First-principles data

We ran r²SCAN on a regular Si-O bond near the interface of amorphous Al2O3 on amorphous SiO2 (0.4 Å into the amorphous Al2O3 from interface 1, total charge 0, reaction: Si-O + H2O → Si-OH + H-O) (remark: one path at one site in one model; not checked against measurements) and found that its energy of the initial state relative to the neutral site alone and H2O in the gas is -0.82 eV, its energy of the transition state relative to the neutral site alone and H2O in the gas is 1.82 eV and its energy of the final state relative to the neutral site alone and H2O in the gas is -0.08 eV. We ran HISS on an O vacancy in the interfacial region of orthorhombic HfO₂(100) on amorphous SiO₂ (1.9 Å into the amorphous SiO2 from interface 1, total charge 0, reaction: Si-Si + H2O → Si-OH + H-Si) (remark: one path at one site in one model; the bonds that change differ from those named; not checked against measurements) and found that its energy of the initial state relative to the neutral site alone and H2O in the gas is -0.62 eV, its energy of the transition state relative to the neutral site alone and H2O in the gas is 1.75 eV and its energy of the final state relative to the neutral site alone and H2O in the gas is -0.21 eV.